Task: estimate the transition-state theory on PBEsol result for a single W adatom on 1 ML pseudomorphic Zn/Cu(111) (remark: not checked against measurements; the adatom is only metastable, as it can enter the surface; the adatom is metastable, as it's lower once it enters or rearranges the surface; functionals disagree on its spin; the added element's arrangement is assumed; the prefactor is assumed, and may be tenfold off).
Answer: adatom-surface atom exchange rate per path at 25 °C 2.6e-05 s⁻¹, adatom-surface atom exchange rate per path at 100 °C 0.10 s⁻¹, adatom-surface atom exchange rate per path at 250 °C 1400 s⁻¹ and adatom-surface atom exchange rate per path at 400 °C 280000 s⁻¹

Task: estimate the r²SCAN+rVV10 on rescaled r²SCAN geometries result for the bound Ar–vacancy pair, with the vacancy on the Ti site, in TiSi2 [Fddd] (remark: not checked against measurements; the small cell strains the interstitial, raising its energy).
Answer: log₁₀(N_vac/N_host) for a trapped Ar fraction of 0.5 at T = 100 °C -42.2, log₁₀(N_vac/N_host) for a trapped Ar fraction of 0.5 at T = 400 °C -23.7 and log₁₀(N_vac/N_host) for a trapped Ar fraction of 0.5 at T = 800 °C -15.2

Q: What does r2SCAN meta-GGA give for O diffusion along the Σ13 (431)[-111] symmetric tilt grain boundary in bcc W (remark: this method missed its lab check)?
A: The energy of substitutional O relative to the lowest-energy O configuration there is 0.99 eV and the energy penalty for interstitial occupancy by O relative to its most stable state there is 0.00 eV.

Q: What does HSE06 hybrid DFT give for Os replacing Ga in zincblende GaAs [F-43m] (spin-polarized, total moment 0 μB at charge state +1 and 1 μB at charge state 0)?
A: The E(+1/0) - E_VBM is 0.75 eV and the E_CBM - E(+1/0) is 0.60 eV.